Computed values

| Crystal | Symmetry | Case | Theory | Remark | Result |
|---|---|---|---|---|---|
| Ba$_2$F$_2$ClI | P4mm, tetragonal | - | HSE06@PBE | - | computed smallest direct gap 5.487 eV |
| Sr$_2$HfMnO$_6$ | P4/mmm, tetragonal | at 10 GPa | SevenNet-l3i5 (machine-learned potential) | not the ground state | volume per atom 12 A^3/atom |